a-Ga-Zn-O (cation ratio Ga:Zn = 1:2), Zn atom (neighbours O at 1.82, 1.84 and 1.97 Å; nearest metal Zn at 2.75 Å; 2.13 Å from the defect) at an O vacancy (charge +2; the missing O was bonded to 2 Ga and 2 Zn; nearest metals Zn at 2.1 Å, Ga at 2.5 Å, Ga at 2.6 Å, Ga at 2.6 Å and Zn at 2.7 Å)
functional: r2SCAN
remark: such values missed their lab check; a learned potential made the glass
zinc-67 quadrupolar coupling C_Q: 52.3 MHz
asymmetry η_Q of the quadrupole coupling tensor: 0.58

amorphous Ga-Zn oxide (Ga:Zn = 2:1), Zn atom (bonded to 4 O; to 5 O without the defect; 2.79 Å from the defect) at an O vacancy (charge +2; the missing O was bonded to 2 Ga and 1 Zn; nearest metals Ga at 2.1 Å, Zn at 2.1 Å, Ga at 2.5 Å, Zn at 2.8 Å and Ga at 3.1 Å)
functional: r2SCAN
remark: such values missed their lab check; a learned potential made the glass; includes a lasting rearrangement of the glass
zinc-67 quadrupolar coupling C_Q: 21.2 MHz
asymmetry η_Q of the quadrupole coupling tensor: 0.45